Computed values

Task: estimate the r2SCAN+rVV10 result for the (0001) facet of trigonal Ge2Sb2Se5 (P-3m1).
Answer: γ_surf 0.2 J m⁻²

Q: What does r2SCAN+rVV10 give for the (010) facet of monoclinic sodium holmium chloride NaHoCl4 (P2/c)?
A: The γ_surf is 0.2 J m⁻².